Calculated properties

crystal  space group  method  remark  formation energy [eV per atom]
Ga2Bi2S5  P-3m1  rev-vdW-DF2  -  -0.5
PdTa2Te5Se  Cm  HSE06  doubtful: it includes the strain energy of another functional's geometry  -0.5
In4Al3N7  R3m  r²SCAN  -  -0.4
CdY2GaO  P4/mmm  LDA  -  -1.3
Pt3AuSi6  R-3m  BEEF-vdW  -  -0.3
ZrMoS2Te2  P-6m2  r²SCAN+rVV10  -  -0.8
C18H8N4S2  C2/m  rVV10  -  0.0
AuNi2VS4  P-42m  PET-OMat-S (machine-learned potential)  -  -0.5